According to optB88-vdW//r²SCAN+rVV10, the reaction C6H5S* + H2O → PhSH + OH* at a full inhibitor layer of benzenethiol (bound by PhSH → C6H5S* + ½ H2; 2.0 per nm²) on clean W(110) surface (simulation cell cross-section 1.48 nm²) (remark: r2SCAN+rVV10 missed its lab check on layers' densities and losses) has an activation barrier (from the adsorbed state) of 0.92 eV, a transition-state energy (relative to the separated reactants) of 0.61 eV, a reaction energy (from the separated reactants to the adsorbed products) of 0.39 eV, a reaction energy (from the separated reactants to the separated products) of 2.93 eV, a reaction energy (from the separated reactants to the separated products, with the surface annealed) of 2.73 eV and a desorption energy of the gaseous product of 2.54 eV.
At the transition-state theory on rev-vdW-DF2//r²SCAN+rVV10 level, the reaction O-H* + B2H6 → O-B2H5* + H2 on amorphous HfO2 with 6.7 OH/nm² (supercell area 1.19 nm², p_gas = 10 Pa) (remark: this method missed its lab check on sticking probabilities; a lower path may exist; one patch of a glass that a learned potential made; other bonds change too) shows a log10 of the net rate per site in s⁻¹, ignoring competing reactions (150 °C) of -1.8, a log10 of the net rate per site in s⁻¹, ignoring competing reactions (250 °C) of -1.5, a log10 of the net rate per site in s⁻¹, ignoring competing reactions (350 °C) of -1.2 and a log10 of the net rate per site in s⁻¹, ignoring competing reactions (450 °C) of -1.0.
At the transition-state theory on rev-vdW-DF2//r²SCAN+rVV10 level, the reaction Ru(EtCp)(NC4H4) → C11H12NRu* + H* (by C-H scission; Ru(EtCp)(NC4H4) = (ethylcyclopentadienyl)(pyrrolyl)ruthenium) at a full inhibitor layer of butanethiol (bound by BuSH → C4H9S* + ½ H2; 6.1 per nm²), less one molecule per cell, on clean Cu(111) surface (supercell area 1.48 nm², p_gas = 10 Pa) (remark: not checked against measurements; with estimated vibrations) shows a Arrhenius activation energy of the reaction from the adsorbed state (250 °C) of 2.98 eV, a log10 of the rate constant of the reaction from the adsorbed state in s⁻¹ (250 °C) of -15.0, a log10 of the reverse rate constant in s⁻¹ (250 °C) of 8.7 and a log10 of the reaction probability per collision (250 °C) of -28.9.
According to optB88-vdW//r²SCAN+rVV10, the reaction Mo(CO)6 → Mo(CO)5* + CO* at a full inhibitor layer of butyltrihydroxysilane (bound by Si(nBu)(OH)3 → SiC4H11O3* + ½ H2; 5.6 per nm²), less one molecule per cell, on bare (100) face of TiN (simulation cell cross-section 1.78 nm²) (remark: not checked against measurements; a surface atom is drawn up, over an unknown barrier; from a constrained structure, not a true saddle; its electronic state is in doubt) has a transition-state energy (relative to the separated reactants) of 5.61 eV, an activation barrier (from the adsorbed state) of 6.42 eV and a shift of the transition-state energy by the inhibitor (inhibited less uninhibited surface, each at its best site) of 6.43 eV.
According to transition-state theory on optB88-vdW//r²SCAN+rVV10, the reaction Ta(NtBu)(NMe2)3 → C10H26N4Ta* + H* (by C-H scission; Ta(NtBu)(NMe2)3 = (tert-butylimido)tris(dimethylamido)tantalum) at a full inhibitor layer of butanethiol (bound by BuSH → C4H9S* + ½ H2; 5.7 per nm²) on clean Ru(0001) surface (supercell area 1.57 nm², p_gas = 10 Pa) (remark: not checked against measurements; a surface atom is drawn up, over an unknown barrier; from a constrained structure, not a true saddle; the final products' energy is unknown; with estimated vibrations) has a log10 of the net rate per site in s⁻¹, ignoring competing reactions (150 °C) of -57.6, a log10 of the net rate per site in s⁻¹, ignoring competing reactions (250 °C) of -48.0 and a log10 of the net rate per site in s⁻¹, ignoring competing reactions (350 °C) of -41.4.
At the transition-state theory on ωB97M-V//r²SCAN+rVV10 level, tetrakis(dimethylamido)hafnium adsorbed on a full inhibitor layer of octylphosphonic acid (bound by OctPO3H2 + OH* → PC8H18O3* + H2O; 4.1 per nm²), less one molecule per cell, on amorphous SiO2 with 4.1 OH/nm² (simulation cell cross-section 1.45 nm²) (remark: not checked against measurements; one patch of a glass that a learned potential made; the reference layer relaxed to a lower form; the slab has a lower form; with estimated vibrations) shows a Arrhenius activation energy of molecular desorption (250 °C) of 0.86 eV, a log10 of the rate constant of molecular desorption in s⁻¹ (150 °C) of 8.8, a log10 of the rate constant of molecular desorption in s⁻¹ (250 °C) of 10.8 and a log10 of the rate constant of molecular desorption in s⁻¹ (350 °C) of 12.1.
At the transition-state theory on r²SCAN+rVV10 level, the reaction C9H13O3Si* + H2 → SiPh(OMe)3 + H* at a full inhibitor layer of trimethoxy(phenyl)silane (bound by SiPh(OMe)3 → SiC9H13O3* + ½ H2; 1.3 per nm²) on clean Mo(110) surface (supercell area 1.54 nm², p_gas = 10 Pa) (remark: this method missed its lab check on layers' densities and losses; a barrierless path may exist; the loss may only thin the layer) shows a log10 of the net rate per site in s⁻¹, ignoring competing reactions (150 °C) of -37.4, a log10 of the net rate per site in s⁻¹, ignoring competing reactions (250 °C) of -25.9, a log10 of the net rate per site in s⁻¹, ignoring competing reactions (350 °C) of -18.1 and a log10 of the net rate per site in s⁻¹, ignoring competing reactions (450 °C) of -12.6.
At the rev-vdW-DF2//r²SCAN+rVV10 level, the reaction Mo(CO)3(cht·H)* + H2 → Mo(CO)2(cht·H)(H2)* + CO on amorphous WO3 with 4.1 OH per nm² (a model of tungsten's native oxide), carrying the product of O-H* + Mo(cht)(CO)3 → O-Mo(CO)3(cht·H)* (simulation cell cross-section 1.46 nm²) (remark: not checked against measurements; one patch of a glass that a learned potential made; the precursor's own reaction is doubtful) shows an activation barrier (from the adsorbed state) of 1.47 eV, a transition-state energy (relative to the separated reactants) of 1.37 eV and a reaction energy (from the separated reactants to the separated products) of 0.89 eV.